{"formula": "Si(001) surface with 1 C, 1 O and 2 H atoms added (configuration 456922)", "xc": "PBEsol", "ΔE vs. initial structure [eV]": 0.14}